DFT-r2SCAN gives a neutral tungsten monovacancy (v(W)) (next to 5 V and 9 W) in V₃W₅ [P4/mmm, #123] (32 atoms/cell) a density of states within about 0.4 eV of the Fermi level of 0.705 states/eV per atom.
DFT-HSE06 predicts that neutral antisite nickel on the silicon sublattice (Ni(Si)) in Mg₂Ni₃Si Laves phase (24 atoms/cell) has a density of states within about 0.4 eV of the Fermi level of 0.371 states/eV per atom.
DFT-r2SCAN gives a neutral rhodium monovacancy (V(Rh)) (site 3 of 3) in Mo₂IrRh₅ [Amm2, #38] (32 atoms/cell) a density of states within about 0.4 eV of the Fermi level of 0.751 states/eV per atom.
DFT-HSE06 gives a silicon dopant on a titanium site (Si(Ti)) in Ti₃Ni₄ [R3̄, #148] (1 out of 12) a density of states within about 0.4 eV of the Fermi level of 0.453 states/eV per atom.
DFT (LDA) gives Mn3Co [Pm-3m] (remark: doubtful) a density of states within about 0.4 eV of the Fermi level of 1.393 states/eV per atom.
mTASK gives a molybdenum dopant on a titanium site (Mo(Ti)) in β′-TiCu₄ (1 out of 6) a density of states within about 0.4 eV of the Fermi level of 0.501 states/eV per atom.
DFT-r2SCAN predicts that a neutral phosphorus monovacancy (V(P)) (5-fold site) in La₃Cu₄P₄O₂ [I4/mmm, #139] (26 atoms/cell) has a density of states within about 0.4 eV of the Fermi level of 0.227 states/eV per atom.
DFT-HSE06 predicts that a neutral carbon monovacancy (V(C)) (site 1 of 4) in ordered Sn₀.₅Si₁.₅GeC [P3m1, #156] (48 atoms/cell) has a density of states within about 0.4 eV of the Fermi level of 0.147 states/eV per atom.
AM05 predicts that SrRuPb2O6 [P21/c] has a density of states within about 0.4 eV of the Fermi level of 0.412 states/eV per atom, a spin polarisation near the Fermi level of 9.09 % and a largest spin moment on one atom of 1.020 μB.
optB88-vdW predicts that SrAl₃Si [I4mm, #107] has a density of states within about 0.4 eV of the Fermi level of 0.381 states/eV per atom.
DFT-HSE06 predicts that a neutral zirconium monovacancy (V(Zr)) in Zr₃CoPtNiAl₃ [P3, #143] (27 atoms/cell) has a density of states within about 0.4 eV of the Fermi level of 0.448 states/eV per atom.
DFT-r2SCAN predicts that a magnesium dopant on a silver site (Mg(Ag)) (4-fold site) in Sr₂Ag₃ZnAl₄ [C222, #21] (1 out of 9) has a density of states within about 0.4 eV of the Fermi level of 0.435 states/eV per atom.
DFT-HSE06 predicts that a selenium dopant on a bismuth site (Se(Bi)) in Sr₂Ti₂Bi₂OF₂ [Fmmm, #69] (1 out of 8) (remark: doubtful: the cells may differ in a second way, such as a distortion that only some of them made, so their differences needn't come from the stated change) has a density of states within about 0.4 eV of the Fermi level of 0.142 states/eV per atom.
DFT-HSE06 predicts that Hg substituting for In in SrMg2PtIn [I4mm] (1 in 5) has a density of states within about 0.4 eV of the Fermi level of 0.444 states/eV per atom.
DFT-HSE06 gives neutral antisite zirconium on the indium sublattice (Zr(In)) in Zr₂AgIn [I4/mmm, #139] (32 atoms/cell) a density of states within about 0.4 eV of the Fermi level of 0.818 states/eV per atom.
r2SCAN+D3(BJ)-ATM+SOC predicts that an indium dopant on a zirconium site (In(Zr)) in ScZrRh₂ [Fm3̄m, #225] (1 out of 8) (remark: doubtful: the average over energy may be far from the value at the Fermi level itself, and can even change the other way) has a density of states within about 0.4 eV of the Fermi level of 0.677 states/eV per atom.